## CuPdSbO [P4/nmm]
PBEsol results
density of states within about 0.2 eV of the Fermi level: 0.575 states/eV per atom
shear modulus (Hill average): 11.36 GPa
Young's modulus (Hill average): 32.70 GPa
elastic constant C11: 137.8 GPa
elastic constant C12: 116.1 GPa
elastic constant C13: 65.01 GPa

## Mg₃HgS₂Se₂ [Pmm2]
HSE06 results
theoretical band gap: 2.3 eV

## MnCuZn6 [P4/mmm], -2% biaxial strain in the (001) plane
HSE06 results
density of states within about 0.2 eV of the Fermi level: 0.253 states/eV per atom
spin polarisation near the Fermi level: -18.67 %
largest spin moment on one atom: 4.193 μB
energy relative to the unstrained cell: 1.681 meV/atom
mean in-plane stress, positive in tension: -0.613 GPa

## Al₂Mg₆La [P4/mmm]
AM05 results
density of states within about 0.2 eV of the Fermi level: 0.399 states/eV per atom

## AlTi₂ZrB [P4/mmm]
r²SCAN results
density of states within about 0.2 eV of the Fermi level: 0.574 states/eV per atom

## CuIr₂Ti [P4/mmm]
optB88-vdW results
density of states within about 0.2 eV of the Fermi level: 0.858 states/eV per atom
mean Fermi velocity: 2.929 10⁵ m/s

## CaIn2Te4 [Cccm]
PET-OMAD-S (machine-learned potential) results
lowest optical phonon at the zone centre (negative if imaginary): 27.04 cm⁻¹
mean lattice thermal conductivity at 300 K: 0.754 W/(m K)
mean lattice thermal conductivity at 300 K with a single isotope of each element: 0.757 W/(m K)

## GdSnC [P4/nmm], on the lattice of GdSnO
optB86b-vdW+U results
remark: doubtful
spin polarisation near the Fermi level: -0.10 %

## HgTa₃ [Pm3̄n]
SevenNet-l3i5 (machine-learned potential) results
elastic constant C11: 282.1 GPa
elastic constant C12: 129.1 GPa
elastic constant C44: -1.86 GPa

## BeS [P-3m1], -3% biaxial strain in the (0001) plane
PBEsol+D3(BJ) results
remark: without LO-TO splitting
highest zone-center phonon frequency: 666 cm⁻¹

## RuSr₂ [Fm3̄m]
LDA results
theoretical band gap: 0.0 eV

## AgMg3Zn2 [Amm2]
HSE06 results
density of states within about 0.2 eV of the Fermi level: 0.212 states/eV per atom